First-principles data

Compound	Space group	Case	Theory	Remark	Result
PbMgSeTe	P3m1	-	MACE-MPA-0 (machine-learned potential)	-	elastic constant C11 46.86 GPa; elastic constant C12 22.57 GPa; elastic constant C13 11.16 GPa; elastic constant C33 31.43 GPa; elastic constant C44 -0.31 GPa
Nb3VN4	Pm-3m	-	DFT (PBE)	doubtful	spin polarisation near the Fermi level 7.66 %
Pb2AlNbO6	P4/mmm	-1% biaxial strain in the (100) plane	DFT (PBE)	-	lattice constant c 7.812 Å; density 8.462 g/cm³; mean distance to the nearest neighbour 2.091 Å; shortest distance from Nb to its first shell of neighbours 1.972 Å; longest distance from Nb to its first shell of neighbours 2.007 Å; strain normal to the (100) plane 0.739 %
high quartz (SiO2)	-	-1% [0001] uniaxial strain	DFT (PBEsol)	-	energy relative to the unstrained cell 0.428 meV/atom; uniaxial stress, positive in tension -0.949 GPa
In3Al3PAs5	P3m1	-	DFT (LDA)	-	hole mass (harmonic mean over directions) 0.155 m_e
hexagonal La2O2S	-	ε_biax = +0.75% in the (0001) plane	MACE-MPA-0 (machine-learned potential)	-	energy relative to the unstrained cell 1.105 meV/atom; mean in-plane stress, positive in tension 1.155 GPa
MoWO6	Amm2	ε_biax = +1.6% in the (001) plane	DFT (PBEsol)	-	lattice constant a 7.511 Å; lattice constant b 5.574 Å; lattice constant c 5.435 Å; density 5.485 g/cm³; mean distance to the nearest neighbour 1.798 Å; shortest distance from Mo to its first shell of neighbours 1.740 Å
Ba3SnTi2O9	Cmm2	-	SevenNet-0+D3(BJ) (machine-learned potential)	-	energy of formation -2.94 eV/atom